Calculated properties

We ran PBEsol ΔSCF on r2SCAN geometries on a Zr atom (bonded to 7 O at 2.08 to 2.34 Å; 2.6 Å from the defect's centre; 2.9 Å into the monoclinic ZrO2(010) from the electrode's outer plane) at interstitial H (2.0 Å into the monoclinic ZrO2(010) from the electrode's outer plane) in a stack of stack of ZrO₂ (monoclinic, (010) orientation) between TiN(001) electrodes with its oxygen content raised by 5.5 atoms/nm² (remark: atoms' shifts narrowly missed their lab check; one small model of the interface; without the defect, a final state screened by an electron from the metal, up to 1 eV under the poorly screened one; a final state screened by an electron from the metal, up to 1 eV under the poorly screened one) and found that its core-level Zr 3d binding-energy shift (relative to the same atom without the defect) is 0.03 eV, its initial-state part of the Zr 3d shift (relative to the same atom without the defect) is 0.17 eV and its final-state (screening) part of the Zr 3d shift (relative to the same atom without the defect) is -0.14 eV. When a vacancy of Zr in ZrSiO4 in I41/amd (charge -2, atom: Zr with 7 O at 1.96 to 2.24 Å, 3.6 Å from the defect) is calculated with r2SCAN ΔSCF (remark: such values missed their lab check, which had only other elements), the core-level Zr 3d binding-energy shift (relative to the perfect crystal) is -0.69 eV, the initial-state part of the Zr 3d shift (relative to the perfect crystal) is -0.77 eV and the final-state (screening) part of the Zr 3d shift (relative to the perfect crystal) is 0.08 eV.